r2SCAN with HSE06 band edges predicts that Ta3Sb on AlN(0001) (remark: this method failed its lab check) has an n-type Schottky barrier of 2.48 eV and a p-type Schottky barrier of 3.13 eV.

r2SCAN with HSE06 band edges predicts that PtSn4 on β-Ga2O3(001) (remark: this method failed its lab check) has an n-type Schottky barrier of 1.21 eV and a p-type Schottky barrier of 2.97 eV.

r2SCAN with hybrid band edges gives an a-Dy₀.₉Si₀.₁O₁.₃₃N₀.₁₅ gate dielectric on 4H-SiC (remark: a learned potential made the glass; this method failed a lab check: barrier for electrons; 4f levels left out) a conduction band offset (insulator relative to the semiconductor) of 0.303 eV.

r2SCAN+rVV10 with HSE06 band edges gives SnO₂(100) covered by Pt(001) an n-type Schottky barrier of 0.06 eV.

r2SCAN+rVV10 with HSE06 band edges gives ThN(100) (Fm3̄m)/La₂Zr₂O₇(110) (Fd3̄m) (remark: this method failed a lab check: a barrier's change between two metals on one substrate) an n-type Schottky barrier of 0.89 eV and a p-type Schottky barrier of 4.65 eV.

r2SCAN with HSE06 band edges predicts that α-FeSi₂/Si(100), with Sb segregation (remark: this method failed its lab check) has an n-type Schottky barrier of 0.68 eV and a p-type Schottky barrier of 0.44 eV.

r2SCAN with HSE06 band edges gives Sc₃Si₅/InGaP₂(110) (remark: this method failed a lab check: a barrier's change between two contacts on one III–V crystal; this method failed a lab check: a barrier's change between two nitrides or other such compounds on Si or Ge) an n-type Schottky barrier of 0.76 eV and a p-type Schottky barrier of 0.97 eV.

r2SCAN+rVV10 with HSE06 band edges gives Pm-3m YAg(100) on P4mm BaTiO3(100) (remark: this method failed a lab check: a barrier's change between two metals on one substrate) an n-type Schottky barrier of 0.06 eV and a p-type Schottky barrier of 3.23 eV.

r2SCAN+rVV10 with HSE06 band edges predicts that LiCl(001) covered by Cr(110) has an n-type Schottky barrier of 2.91 eV.

r2SCAN+rVV10 with HSE06 band edges predicts that CaTiO₃(001) covered by Rh(111) has an n-type Schottky barrier of 0.53 eV.

r2SCAN+rVV10 with HSE06 band edges gives NiS(022̄1) (R3m)/LaBr₃(112̄0) (P6₃/m) (remark: this method failed a lab check: a barrier's change between two metals on one substrate) an n-type Schottky barrier of 1.73 eV and a p-type Schottky barrier of 2.67 eV.

r2SCAN+rVV10 with HSE06 band edges gives Mg(0001) (P6₃/mmc)/Sb₂S₃(100) (Pnma) (remark: this method failed a lab check: a barrier's change between two metals on one substrate) an n-type Schottky barrier of 0.48 eV and a p-type Schottky barrier of 1.31 eV.

r2SCAN with HSE06 band edges predicts that TiRe/4H-SiC(0001̄) (remark: this method failed its lab check) has an n-type Schottky barrier of 1.22 eV and a p-type Schottky barrier of 1.91 eV.

r2SCAN with hybrid band edges gives amorphous Al0.8B0.2O1.5 on AlGaAs2 (remark: a learned potential made the glass; this method failed its lab check) a conduction band offset (insulator relative to the semiconductor) of 1.812 eV and a valence band offset (hole barrier) of 4.135 eV.

r2SCAN with HSE06 band edges predicts that ScCo/Si(111) (remark: this method failed its lab check) has an n-type Schottky barrier of 0.21 eV and a p-type Schottky barrier of 0.91 eV.

r2SCAN with hybrid band edges predicts that amorphous Be0.7Mg0.3O1 on GaN (remark: a learned potential made the glass; this method failed a lab check: barrier for electrons) has a conduction band offset (insulator relative to the semiconductor) of 2.514 eV.

r2SCAN with HSE06 band edges predicts that MoIr₃/ZnO(0001) (remark: this method failed its lab check) has an n-type Schottky barrier of 0.94 eV and a p-type Schottky barrier of 1.55 eV.

r2SCAN with HSE06 band edges predicts that TaPd₂/AlAs(001) (remark: this method failed its lab check) has an n-type Schottky barrier of 0.77 eV and a p-type Schottky barrier of 1.22 eV.

r2SCAN+rVV10 with HSE06 band edges predicts that SrMoO₄(001) covered by Ag(111) has an n-type Schottky barrier of 0.95 eV.

r2SCAN+rVV10 with HSE06 band edges gives HfN(100) (Fm3̄m)/InGaN₂(010) (Pmc2₁) [wurtzite (10-10)] (remark: this method failed a lab check: a barrier's change between two metals on one substrate) an n-type Schottky barrier of -0.11 eV and a p-type Schottky barrier of 1.70 eV.

r2SCAN with HSE06 band edges gives ScNi2Ga on InGaP2(110) (remark: this method failed its lab check) an n-type Schottky barrier of 0.88 eV and a p-type Schottky barrier of 0.86 eV.

r2SCAN+rVV10 with HSE06 band edges gives WC(101̄1) (P6̄m2)/Rb₂PtS₂(011) (Immm) (remark: this method failed a lab check: a barrier's change between two metals on one substrate) an n-type Schottky barrier of 0.60 eV and a p-type Schottky barrier of 1.81 eV.

r2SCAN+rVV10 with HSE06 band edges predicts that SrF₂(111) covered by Mo(110) has an n-type Schottky barrier of 2.70 eV.

r2SCAN with HSE06 band edges gives TiCu₂Al/GaAs(100) (remark: this method failed its lab check) an n-type Schottky barrier of 0.26 eV and a p-type Schottky barrier of 0.96 eV.

r2SCAN with HSE06 band edges predicts that Sc5Sn3 on 3C-SiC(110) (remark: this method failed its lab check) has an n-type Schottky barrier of 0.39 eV and a p-type Schottky barrier of 1.83 eV.

r2SCAN with HSE06 band edges predicts that Zr₅Si₃/Si(110), with Ge segregation (remark: this method failed its lab check) has an n-type Schottky barrier of 0.27 eV and a p-type Schottky barrier of 0.85 eV.

DFT (r2SCAN) predicts that Te substituting for Si at the TiSi(010)/Si(110) interface (incorporated dose: 1.59x10^14 at/cm2) (remark: an idealized interface; this method failed its lab check) has a Schottky barrier height for electrons, φBn of 0.17 eV and a valence-band Schottky barrier of 0.61 eV.

r2SCAN+rVV10 with HSE06 band edges predicts that BaMoO₃(111) (Pm3̄m)/MgGeN₂(010) (Pna2₁) (remark: this method failed a lab check: a barrier's change between two metals on one substrate) has an n-type Schottky barrier of 1.65 eV and a p-type Schottky barrier of 2.52 eV.

r2SCAN+rVV10 with HSE06 band edges gives YSi₂(101̄0) (P6/mmm)/ZnAl₂Se₄(001) (I4̄) (remark: this method failed a lab check: a barrier's change between two metals on one substrate) an n-type Schottky barrier of 1.78 eV and a p-type Schottky barrier of 1.45 eV.

r2SCAN with HSE06 band edges gives NbS/GaN(0001) (remark: this method failed its lab check) an n-type Schottky barrier of -0.36 eV and a p-type Schottky barrier of 3.51 eV.

r2SCAN with HSE06 band edges predicts that YRh₅/ZnSe(110) (remark: this method failed its lab check) has an n-type Schottky barrier of 0.77 eV and a p-type Schottky barrier of 1.52 eV.

r2SCAN with HSE06 band edges gives Co/ZnSe(110) (remark: this method failed a lab check: a barrier's change between two contacts on one III–V crystal; this method failed a lab check: a barrier's change between two nitrides or other such compounds on Si or Ge) an n-type Schottky barrier of 0.84 eV and a p-type Schottky barrier of 1.45 eV. As measured, Co on ZnSe has a Schottky barrier for electrons of 1.72 eV.